Simulation summary

Q: What does r2SCAN give for MgHf2In3 (P2/m)?
A: The N(E) within ~0.4 eV of EF is 0.358 states/eV per atom.

Task: estimate the PBEsol result for LuScAl4S8 (C2/m).
Answer: N(E) within ~0.4 eV of EF 0.331 states/eV per atom, VRH shear modulus G 27.44 GPa, VRH-averaged elastic modulus E 73.95 GPa, ν_VRH 0.348, vL (polycrystal) 5.722 km/s and polycrystalline transverse sound velocity 2.765 km/s

Task: estimate the r²SCAN+SOC result for Ta2Pt (P4/nmm).
Answer: N(E) within ~0.4 eV of EF 0.752 states/eV per atom

Task: estimate the HSE06 result for Hf3Nb5Ru4 (I4/mmm).
Answer: N(E) within ~0.4 eV of EF 0.439 states/eV per atom, frequency of the highest optical mode at Γ in the computed cell 229.4 cm-1 and E_mix (ref. Hf₂Ru and Nb₂Ru, both P4/mmm) 44.69 meV/atom

Task: estimate the PBEsol result for Mg₂Hf₅Zr₃Zn₂ (Imm2, no. 44).
Answer: N(E) within ~0.4 eV of EF 0.843 states/eV per atom, VRH shear modulus G 41.67 GPa, VRH-averaged elastic modulus E 107.8 GPa, frequency of the highest optical mode at Γ in the computed cell 235.0 cm-1, E_mix (ref. MgZr₄Zn and MgHf₄Zn, both P4/mmm) 7.757 meV/atom and ν_VRH 0.293

Q: What does rVV10 give for MgMoSe₄ (C2/c, no. 15) (under biaxial strain of +3% in the (010) plane, other dimensions fixed)?
A: The N(E) within ~0.4 eV of EF is 0.350 states/eV per atom, the ΔE vs. the undeformed cell is 11.79 meV/atom and the ⟨σ∥⟩ (tension positive) is 2.334 GPa.

Task: estimate the MS2 result for ZrTaC₂ (P4mm, no. 99) (cell parameters taken from TiTaC₂).
Answer: N(E) within ~0.4 eV of EF 0.245 states/eV per atom

Task: estimate the HSE06 result for In₂AlGaN₃As (Pm, no. 6).
Answer: N(E) within ~0.4 eV of EF 0.074 states/eV per atom and E_mix (ref. In₂Al₂N₃As and In₂Ga₂N₃As, both Pm) -4.233 meV/atom

Q: What does MS-B86bl give for CaMg₃Rh₄N₄ (I4̄2m, no. 121)?
A: The N(E) within ~0.4 eV of EF is 0.381 states/eV per atom and the E_mix (ref. CaRhN and MgRhN, both P42/mmc) is 6.356 meV/atom.

Q: What does HSE06 give for Ag₂GaO₄ (I4₁/a, no. 88)?
A: The N(E) within ~0.4 eV of EF is 0.320 states/eV per atom.

Task: estimate the PBEsol result for HfTiSn₄ (I422, no. 97).
Answer: N(E) within ~0.4 eV of EF 0.747 states/eV per atom

Task: estimate the r2SCAN result for LaGd₂Pb₉ (P3̄m1, no. 164).
Answer: N(E) within ~0.4 eV of EF 0.640 states/eV per atom, spin polarization near the Fermi level -6.00 %, frequency of the highest optical mode at Γ in the computed cell 117.8 cm-1, maximum spin magnetic moment on a single atom 7.185 μ_B and E_mix (ref. GdPb₃ and LaPb₃, both Pm3̄m) -0.523 meV/atom

Q: What does PBEsol give for Gd₃TiO (P4̄m2, no. 115) (remark: doubtful)?
A: The N(E) within ~0.4 eV of EF is 1.151 states/eV per atom, the VRH shear modulus G is 42.89 GPa, the VRH-averaged elastic modulus E is 108.4 GPa, the second-order elastic constant C11 is 119.8 GPa, the second-order elastic constant C12 is 49.41 GPa and the second-order elastic constant C13 is 55.08 GPa.

Q: What does HSE06+D3(BJ) give for Ta₃S₂ (I4/mmm, no. 139) (remark: doubtful: this method may have relaxed the cell to another structure than the given one)?
A: The N(E) within ~0.4 eV of EF is 0.380 states/eV per atom and the frequency of the highest optical mode at Γ in the computed cell is 397.0 cm-1.

Q: What does vdW-DF2 give for MnCdZnO₃ (P3̄m1, no. 164) (cell parameters taken from MgCdZnO₃)?
A: The N(E) within ~0.4 eV of EF is 0.271 states/eV per atom, the spin polarization near the Fermi level is 88.95 % and the maximum spin magnetic moment on a single atom is 4.376 μ_B.

Q: What does HSE06 give for Ni₂MnCu (C2/c, no. 15) (remark: not the ground state)?
A: The N(E) within ~0.4 eV of EF is 0.333 states/eV per atom, the spin polarization near the Fermi level is -30.52 %, the frequency of the highest optical mode at Γ in the computed cell is 321.6 cm-1 and the maximum spin magnetic moment on a single atom is 4.160 μ_B.

Task: estimate the HSE06+D3(BJ) result for TiMo₃S₆Te₂ (P3m1, no. 156) ((0001)-plane biaxial strain: +3%).
Answer: N(E) within ~0.4 eV of EF 0.139 states/eV per atom, ΔE vs. the undeformed cell 25.83 meV/atom and ⟨σ∥⟩ (tension positive) 7.086 GPa

Task: estimate the WC result for WRu₂Ni (P4/mmm, no. 123).
Answer: N(E) within ~0.4 eV of EF 0.721 states/eV per atom

Task: estimate the r2SCAN result for CeMnGe (P4/nmm, no. 129).
Answer: N(E) within ~0.4 eV of EF 1.772 states/eV per atom and frequency of the highest optical mode at Γ in the computed cell 273.4 cm-1

Q: What does AM05 give for NbVPt₃Zn (I4/mmm, no. 139)?
A: The N(E) within ~0.4 eV of EF is 0.616 states/eV per atom.

Task: estimate the HSE06 result for TiMo2AlC2 (P63/mmc).
Answer: N(E) within ~0.4 eV of EF 0.354 states/eV per atom

Q: What does PBEsol give for Zr₄FeNi (I422, no. 97)?
A: The N(E) within ~0.4 eV of EF is 1.203 states/eV per atom, the frequency of the highest optical mode at Γ in the computed cell is 216.3 cm-1 and the E_mix (ref. Zr₂Ni and Zr₂Fe, both I4/mcm) is 13.84 meV/atom.

Q: What does LDA give for PtNiCuRu (Pmmm, no. 47)?
A: The N(E) within ~0.4 eV of EF is 1.451 states/eV per atom.

Q: What does r2SCAN give for RhPt₂Al₂ (C2/m, no. 12)?
A: The N(E) within ~0.4 eV of EF is 0.219 states/eV per atom.

Q: What does optB86b-vdW+U give for GdYMn2Fe2Si4 (C222)?
A: The N(E) within ~0.4 eV of EF is 0.668 states/eV per atom, the spin polarization near the Fermi level is -28.49 % and the maximum spin magnetic moment on a single atom is 6.886 μ_B.

Q: What does AM05 give for Pt₂SiGe (Pmc2₁, no. 26)?
A: The N(E) within ~0.4 eV of EF is 0.259 states/eV per atom.

Task: estimate the WC result for Zr₄V₃CrGe₄ (C2/m, no. 12) (at 15 GPa).
Answer: N(E) within ~0.4 eV of EF 0.491 states/eV per atom

Task: estimate the rev-vdW-DF2 result for HfTaSi (P4/nmm, no. 129).
Answer: N(E) within ~0.4 eV of EF 0.429 states/eV per atom

Q: What does LDA give for Sn₅GeSi₃C₃ (Cm, no. 8) ((010)-plane biaxial strain: +2%)?
A: The N(E) within ~0.4 eV of EF is 0.112 states/eV per atom, the ΔE vs. the undeformed cell is 10.00 meV/atom and the ⟨σ∥⟩ (tension positive) is 3.948 GPa.

Task: estimate the MS-PBEl result for Zr₃Ti₆CN₂ (C2/m, no. 12).
Answer: N(E) within ~0.4 eV of EF 0.691 states/eV per atom and E_mix (ref. ZrTi₂N and ZrTi₂C, both Cmmm) -3.188 meV/atom

Task: estimate the HSE06 result for Mo₃AsP₂ (R32, no. 155).
Answer: N(E) within ~0.4 eV of EF 0.325 states/eV per atom

Q: What does optB88-vdW give for Nb₄Si₃GeTe₄ (I4̄2m, no. 121)?
A: The N(E) within ~0.4 eV of EF is 0.481 states/eV per atom.